Simulation summary

CoMoP2 (space group P63/mmc), (10-10) surface, 14.2 Å film / r²SCAN / work function 5.04 eV
In$_{2}$GaAs$_{2}$Sb (space group P$\bar{3}$m1), (10$\bar{1}$0) facet, 3.4 Å thick film / vdW-DF2 / work function 4.38 eV
YMn₂GeSi(100) surface (space group I4mm), slab thickness = 7.7 Å / HSE06 (remark: doubtful) / work function 4.20 eV
Ir (space group P6$_{3}$/mmc), (0001) facet, 11.1 Å thick film / HSE06 / work function 5.76 eV [experiment: Ir (Fm-3m): work function 5.26 eV]
TiNb$_{2}$Ru$_{3}$ (space group P$\bar{3}$m1), (10$\bar{1}$0) facet, 11.4 Å thick film / r²SCAN+D3(BJ) / work function 3.89 eV
TiNi$_{4}$ (space group I4/m), (110) facet, 7.9 Å thick film / r²SCAN / work function 4.34 eV
GaGeSb (space group R$\bar{3}$m), (10$\bar{1}$1) facet, 14.5 Å thick film / GGA-PBEsol / work function 4.52 eV
HfPdSi$_{2}$ (space group Pmc2$_{1}$), (010) facet, 20.9 Å thick film / EV93 / work function 3.07 eV
Ba$_{3}$CaMg (space group Cmcm), (001) facet, 9.3 Å thick film / GGA-PBEsol / work function 2.56 eV
YScCu (space group P4/nmm), (101) surface, 11.1 Å film / r²SCAN+SOC / work function 2.79 eV
K$_{2}$NaZnF$_{6}$, (110) slab, approximately 9 Å thick / PBEsol+D3(BJ) / work function 7.51 eV
Sc5Co4Sn (space group P4/mmm), (110) surface, 8.7 Å film / HSE06 (remark: doubtful) / work function 3.83 eV
NpRu$_{2}$Si$_{2}$ (space group I4/mmm), (100) facet, 6.2 Å thick film / LDA / work function 4.53 eV
MnCr$_{2}$TeO$_{8}$ (space group Cmmm), (100) facet, 9.5 Å thick film / r²SCAN (remark: not the ground state) / work function 5.89 eV
TaW3Mo4 (space group Immm), (010) surface, 11.2 Å film / HSE06 / work function 4.72 eV
YScGa (space group P4/nmm), (100) facet, 12.7 Å thick film / LDA / work function 3.29 eV